First-principles data

## H at an interstitial site near the interface of h-BN on monolayer WSe2, 3.3 Å into the h-BN from interface 2, bonded to 1 N at charge +1, bonded to 2 B at charge -1
HSE06+D3(BJ) results
remark: one site in one model; this method missed its lab check
isotropic hyperfine coupling constant A_iso of the 1H nucleus with the most spin density, charge state 0: 973.4 MHz

## H interstitial near the amorphous HfO2/monolayer WSe2 interface, host a-HfO2, depth from interface 2: 5.6 Å, bonded neighbors: 1 O at q = +1, 3 Hf at q = -1
HSE06+D3(BJ) results
remark: one site in one model; this method missed its lab check
isotropic hyperfine coupling constant A_iso of the 1H nucleus with the most spin density, charge state 0: 1329.3 MHz